HSE06 gives a (100) slab of orthorhombic BaAg₂AlSe₄ (I222, no. 23) (slab thickness = 10.4 Å) a calculated VBM–CBM gap of 0.00 eV.
HSE06 gives a (001) slab of orthorhombic Ir₂Ni (Pnma, no. 62) (slab thickness = 3.9 Å) a calculated VBM–CBM gap of 0.00 eV.
HSEsol+SOC predicts that orthorhombic In₃Al₂As₄Sb (Imm2, no. 44) has a calculated VBM–CBM gap of 0.70 eV.
HISS gives orthorhombic Cs₂SnBrI₃ (Immm, no. 71) a calculated VBM–CBM gap of 1.58 eV.
SG4 predicts that a (010) slab of orthorhombic VW₂GeSi₅ (Fmm2, no. 42) (slab thickness = 13.6 Å) has a calculated VBM–CBM gap of 0.00 eV.
PBEsol predicts that a (110) slab of monoclinic Pt₂Ni₅Ga₂ (C2/m, no. 12) (slab thickness = 10.1 Å) has a calculated VBM–CBM gap of 0.00 eV.
HISS predicts that a (110) slab of tetragonal Cu₈In (I4/mmm, no. 139) (slab thickness = 11.0 Å) has a calculated VBM–CBM gap of 0.00 eV.
r2SCAN+D3(BJ)-ATM gives the (001) surface of Zn2NI (Pnma) (11.8 Å film) a calculated VBM–CBM gap of 2.30 eV.
BEEF-vdW predicts that tetragonal Ti₅Ru₄Rh (P4/mmm, no. 123) has a calculated VBM–CBM gap of 0.00 eV.
HSEsol+SOC predicts that a (110) slab of cubic NaTl₂AlF₆ (Fm-3m, no. 225) (slab thickness = 5.9 Å) has a calculated VBM–CBM gap of 5.28 eV.
HISS predicts that a (010) slab of triclinic BaVSn₂F₈ (P-1, no. 2) (slab thickness = 16.5 Å) has a calculated VBM–CBM gap of 2.88 eV.
HSE06 predicts that a (11-20) slab of rhombohedral BaIrGa₂ (R-3m, no. 166) (slab thickness = 4.3 Å) has a calculated VBM–CBM gap of 0.00 eV.
HSEsol predicts that a (100) slab of monoclinic Sc₆CN₂ (C2/m, no. 12) (slab thickness = 13.7 Å) has a calculated VBM–CBM gap of 0.00 eV.
HSE12s predicts that orthorhombic Fe₅As (Cmmm, no. 65) has a calculated VBM–CBM gap of 0.00 eV.
r²SCAN predicts that the (100) surface of KGaPo2 (I4/mcm) (8.7 Å film) has a calculated VBM–CBM gap of 1.45 eV.
HSE06 gives a (010) slab of orthorhombic Hg₃STe₂ (Imm2, no. 44) (slab thickness = 13.4 Å) a calculated VBM–CBM gap of 0.80 eV.
MVS gives monoclinic Nb₃Mo₂CrN₆ (C2/m, no. 12) (remark: not the ground state; doubtful) a calculated VBM–CBM gap of 0.00 eV.
HSE06 gives a (101) slab of tetragonal Mn₂Co₄Ga₂C (I4/mmm, no. 139) (slab thickness = 16.8 Å) a calculated VBM–CBM gap of 0.00 eV.
HSE06 predicts that marcasite-type RuN₂ has a calculated VBM–CBM gap of 0.00 eV.
Measurements on bulk Ag2SnSe3 (phase not stated) find a band gap of 0.81 eV (293 K, photoelectric measurements). HSEsol predicts that a (010) slab of orthorhombic Ag₂SnSe₃ (Cmc2₁, no. 36) (slab thickness = 3.7 Å) has a calculated VBM–CBM gap of 1.84 eV.
HSE06 gives a (100) slab of orthorhombic Ga₃NPAs (Imm2, no. 44) (slab thickness = 7.4 Å) a calculated VBM–CBM gap of 0.78 eV.
OFR2 predicts that rhombohedral Cu₃PtCo₄O₈ (R-3m, no. 166) has a calculated VBM–CBM gap of 0.00 eV.
PBEsol+DMFT predicts that a thin film exposing the (010) face of Fe₂P₂O₇ (~12 Å thick, outermost Fe replaced by Co) has a calculated VBM–CBM gap of 4.12 eV.
HSE06 predicts that the (110) surface of chalcopyrite ZnSnN2 (I-42d) (8.4 Å film) has a calculated VBM–CBM gap of 1.41 eV.